Calculated properties

PET-OMat-S (machine-learned potential) gives ordered Pt5InAs0.5P0.5 (space group #47) a bulk modulus B of 190 GPa.
WC predicts that Bi substituting for Te (Bi_Te) in WSTe (space group #187) (substitution level 1/8) has a theoretical energy gap between occupied and unoccupied states of 0.000 eV.
DFT-PBE predicts that the (10-10) surface of CoAl (space group R-3m) (3.9 Å film) (remark: doubtful: it includes the strain energy of another functional's geometry) has a γ_surf of 1.90 J m-2.
DFT-PBEsol gives As substituting for Te (As_Te) (next to 3 Ge and 3 Sn) in Sn2GeSeTe2 (space group #156) (substitution level 1/8) a lattice parameter a of 4.204 angstrom, a lattice parameter c of 10.69 angstrom, an average distance from the dopant site to its 6 nearest neighbors of 2.863 angstrom and a relative change in volume per atom of -2.376 %.